[r2SCAN] tetragonal Li₃₁CmPO₈Cl₁₅ in P4mm, tetragonal (remark: the magnetic order is undecided): largest atom-resolved magnetic moment = 6.34 μ_B, volume magnetization μ_0M = 0.11 T, FM stabilisation energy against the most favourable competing order = 0.0 meV per magnetic atom
[r2SCAN] tetragonal molybdenum osmium arsenide (Mo₂OsAs₇) in I4/mmm, tetragonal, (211) slab: adsorption energy of intact H₂ (r²SCAN) = -0.48 eV